Simulation summary

strontium cadmium rhodium oxide (Sr₃CdRhO₆) (space group R3̄c, #167) / HSE06 / calculated lowest direct bandgap 1.58 eV
palladium tin germanide (Pd₆Sn₂Ge) (space group P6̄2m, #189) / r2SCAN / N(EF) 0.20 per eV per atom